Calculations on orthorhombic Rh3Cu2Ag2 (space group Amm2, #38) with LDA yield a D(E) averaged from about 0.4 eV below to about 0.4 eV above EF of 0.985 states/eV per atom and a largest local magnetic moment (spin contribution) of 0.001 μB.